crystal & space group & case & theory & result & experimental value \\
\hline
ZrS$_2$I$_2$ & P$\bar{1}$, #2 & atomically thin sheet, 1L & rVV10 & energy of cleavage 0.28 J m⁻² & - \\
HfIrSn & F$\bar{4}$3m, #216 & (110)-oriented surface, d$_{slab}$ = 4.5 Å & HSE & average DOS within approximately ±0.2 eV of the Fermi level 0.999 states/eV per atom & - \\
La$_2$Pd$_2$Pb & P4/mbm, #127 & point defect Ni$_{\mathrm{Pd}}$, substituted fraction x = 1/12 & GGA-PBEsol & average DOS within approximately ±0.4 eV of the Fermi level 0.608 states/eV per atom & - \\
gamma-magnesium orthogermanate & - & point defect Pb$_{\mathrm{Mg}}$, substituted fraction x = 1/16 & HSE & computed largest eigenvalue gap in the neighborhood of the Fermi level 3.103 eV; computed electronic gap between occupied and empty levels 3.103 eV & Mg2GeO4 (spinel, Fd-3m): optical gap = 5.1 eV (film, spectroscopic ellipsometry) \\